Calculated properties

With r²SCAN+rVV10, we obtain for Ba3 Bi6 Ce2 Th1 (C2/m, No. 12) a Ce–Bi nearest-neighbor distance of 3.23 Å, a Th–Bi nearest-neighbor distance of 3.25 Å and a Ba–Bi nearest-neighbor distance of 3.55 Å.
Measurements on TlS (I4/mcm) find a bulk modulus of 29 GPa (TlSe type (TlS I), polycrystal, 298 K, high-pressure X-ray diffraction). With r²SCAN+rVV10, we obtain for tetragonal TlS (I4/mcm, No. 140) a dE_g/dP of -163 meV/GPa, a calculated derivative of the band gap with respect to ln V of 5.36 eV, a calculated direct band gap deformation potential ∂Eg,dir/∂ln V of 2.79 eV and a bulk modulus of elasticity of 32.9 GPa.
With HSE, we obtain for Ba2SrNbO6 (C2/m) a calculated band gap Eg of 0.32 eV.
Calculations on Mn2 O6 Sr3 (I4/mmm, No. 139) with r²SCAN+U yield a rigidity modulus of 78.8 GPa, an elastic modulus of 196 GPa, a Poisson's ratio ν of 0.24, a mass density of 5.26 g/cm³, a bulk modulus of elasticity of 126 GPa and a universal elastic anisotropy index of 0.19.
Calculations on MnGaAlSe4 (I-4) with r²SCAN+rVV10 yield an electron effective mass in the ab plane of 0.97 mₑ and an electron m* (∥ c) of 1.3 mₑ.
Calculations on Al1 Mo8 V2 (C2/m, No. 12) with r²SCAN yield a 44 component of the elastic stiffness tensor in Voigt notation of 99.8 GPa, a 55 component of the elastic stiffness tensor in Voigt notation of 103 GPa, a 66 component of the elastic stiffness tensor in Voigt notation of 93.8 GPa, a 15 component of the elastic stiffness tensor in Voigt notation of 12.4 GPa, a 25 component of the elastic stiffness tensor in Voigt notation of -9.4 GPa and a 35 component of the elastic stiffness tensor in Voigt notation of 2.0 GPa.
With r²SCAN shifted to the HSE06 gap, we obtain for monoclinic AgSbS₂ (C2/c, No. 15) a refractive index at 589 nm in a direction 12° from the a axis of 3.09, a refractive index n along [010] at λ = 589 nm of 3.12 and a refractive index at 20° from [001] at a wavelength of 589 nm of 3.57.
Calculations on Au1 Ga1 S2 (Fdd2, No. 43) with r²SCAN yield a ΔE_hull of 81 meV atom⁻¹, a cohesive energy (E_coh) of 3.51 eV per atom, a mass density of 6.23 g/cm³ and a formation enthalpy with spin-orbit coupling of -0.458 eV per atom.
Calculations on C₂₂H₃₀CdCl₂N₁₀O₆S₂ (P-1, No. 2) with HSE yield a calculated Eg^dir of 2.79 eV and a calculated band gap with SOC of 2.71 eV.
Calculations on BaScSn (P4/nmm) with r²SCAN yield a mean atoms-in-molecules (AIM) charge on Ba of 1.14 e, a mean atoms-in-molecules (AIM) charge on Sc of 1.29 e and a mean atoms-in-molecules (AIM) charge on Sn of -2.42 e.
Calculations on Al3 Ba1 Ni2 (Cmcm, No. 63) with r²SCAN yield a 44 component of the elastic stiffness tensor in Voigt notation of 76.2 GPa, a 55 component of the elastic stiffness tensor in Voigt notation of 57.8 GPa and a 66 component of the elastic stiffness tensor in Voigt notation of 42.2 GPa.
Calculations on Fe2 K1 O8 Rb3 (P-3m1, No. 164) with r²SCAN+U yield a calculated band gap Eg of 2.20 eV.
With r²SCAN, we obtain for B1 Mg1 O4 Y1 (Pnma, No. 62) an effective electron mass in the b direction of 0.39 mₑ, an electron m* (∥ c) of 0.62 mₑ and a conduction-band effective mass along a of 1.1 mₑ.
With r²SCAN, we obtain for Se4 Ti11 (C2/m, No. 12) (remark: metallic, and in good metals electrons carry most of the heat) a bulk-to-shear modulus ratio of 1.73, a compressional wave velocity of 6.22 km s⁻¹, a shear wave velocity of 3.56 km s⁻¹, a Debye sound velocity vD of 3.95 km s⁻¹, a ΘD of 461 K and an amorphous limit of the lattice thermal conductivity of 1.1 W m-1 K-1.
Calculations on Cl6 Cr1 Cs1 Fe1 (C2, No. 5) with r²SCAN+U+rVV10 shifted to the HSE06 gap yield a n∞ of 1.76, an electronic contribution to the dielectric constant of 3.11, an optical constant n at 589 nm of 1.81, a long-wavelength birefringence of 0.021, a birefringence at 589 nm of 0.034 and a lowest photon energy with direct absorption coefficient α_dir ≥ 1 μm⁻¹ of 2.73 eV.
Calculations on Cr3 Na3 O8 Sn1 (R-3m, No. 166) with r²SCAN+U yield an energy offset ΔE to the next same-spin valence band of 0.10 eV.
With r²SCAN, we obtain for VMnRh2 (P4/mmm) a V magnetic moment of -1.33 μB, a Mn magnetic moment of 3.60 μB and a Rh magnetic moment of 0.18 μB.
Calculations on K1 O12 P3 Zr2 (R-3c, No. 167) with r²SCAN yield a number of electrons in occupied 3p states per K atom of 6.0, a normalized first moment of the occupied K 3p projected density of states about the VBM of -11.16 eV, a number of electrons in occupied 4d states per Zr atom of 1.7, a normalized first moment of the occupied Zr 4d projected density of states about the VBM of -3.95 eV, a number of electrons in occupied 3p states per P atom of 1.0 and a normalized first moment of the occupied P 3p projected density of states about the VBM of -5.04 eV.
Calculations on O3 Tl1 U1 (Pm-3m, No. 221) with r²SCAN+U yield a U–O nearest-neighbor distance of 2.17 Å and a Tl–O nearest-neighbor distance of 3.06 Å.
Calculations on La1 Rh9 Sr2 (R-3m, No. 166) with r²SCAN (remark: metallic, and in good metals electrons carry most of the heat) yield a bulk-to-shear modulus ratio of 3.01, a compressional wave velocity of 4.58 km s⁻¹, a shear wave velocity of 2.20 km s⁻¹, a Debye sound velocity vD of 2.47 km s⁻¹, a ΘD of 280 K and an amorphous limit of the lattice thermal conductivity of 0.72 W m-1 K-1.
With r²SCAN, we obtain for Nb5Te (Cmmm) a (ρλ)_max (worst transport axis) of 16.7 ×10⁻¹⁶ Ω m².
With r²SCAN shifted to the HSE06 gap, we obtain for ZnPO3F (P-1) a lowest photon energy with direct absorption coefficient α_dir ≥ 1 μm⁻¹ of 6.82 eV, a calculated offset of the absorption onset above the band gap of 0.65 eV, a lowest photon energy with direct absorption coefficient α_dir ≥ 10 μm⁻¹ of 7.95 eV, an α at 589 nm (direct transitions only) of 0.00 per μm and an ideal PCE at 0.5 μm absorber thickness (direct transitions only) of 0.0 %.
Calculations on Au1 Ge4 Rh3 Y2 (P-4m2, No. 115) with r²SCAN yield an Y 4d PDOS at EF (states/eV/Y atom) of 0.63, a Rh 4d PDOS at EF (states/eV/Rh atom) of 0.63, an Au 5d PDOS at EF (states/eV/Au atom) of 0.25, a Ge 4s PDOS at EF (states/eV/Ge atom) of 0.024 and a Ge 4p PDOS at EF (states/eV/Ge atom) of 0.36.
With r²SCAN, we obtain for Ca1 Ir1 Si2 (Cmcm, No. 63) a CIELAB lightness L* of 71, a CIE 1976 a* coordinate of 6, a yellowness (b*) of 3 and a chroma C* of 7.